According to HSE06, a S–vacancy defect pair (S_N–V_Al) in aluminum nitride (charge -1, spin 1/2, about C1 symmetry, nucleus: Al with 4 N at 1.87 to 1.89 Å, 1.89 Å from the atom with the most spin) (remark: the isotropic part lacks core polarization) has an a_iso(²⁷Al) of -25.8 MHz and a b(²⁷Al) = (A_∥ − A_iso)/2 of 1.25 MHz.
According to PBEsol on HSE06 geometries, a C–La defect pair (C_O–La_Al) in α-aluminum oxide (charge -1, spin 1/2, about C1 symmetry, nucleus: Al with 5 O at 1.89 to 2.04 Å and 1 C at 1.96 Å, 1.96 Å from the atom with the most spin) (remark: the isotropic part lacks core polarization) has an a_iso(²⁷Al) of -22.6 MHz and a b(²⁷Al) = (A_∥ − A_iso)/2 of 1.68 MHz.